Computed values

Q: What does r2SCAN give for Ga1 Pd1 Sc2 (Fm3̄m, #225)?
A: The real part of the dielectric constant at a wavelength of 633 nm is 2.1 and the absorptive part ε2 of the complex permittivity for 633 nm light is 8.2.

Q: What does r2SCAN give for VRh2Cu (P4/mmm)?
A: The average QTAIM atomic volume of V is 9.3 Å3, the average QTAIM atomic volume of Rh is 15.8 Å3 and the average QTAIM atomic volume of Cu is 10.9 Å3.

Q: What does r2SCAN give for Al2 In3 Zr3 (P6̄2m, #189)?
A: The electron occupation of the 3p subshell per aluminum atom is 2.2 and the Al 3p-band center vs. EF (occupied states) is -3.06 eV.

Q: What does r2SCAN give for Ba1 Cd1 F1 P1 (P4/nmm, #129)?
A: The first-order pressure coefficient of the electronic gap is -3.4 meV/GPa, the theoretical volume deformation potential of the band gap aV is 0.18 eV, the theoretical derivative of the smallest direct gap with respect to ln V is 0.18 eV and the K is 52.1 GPa.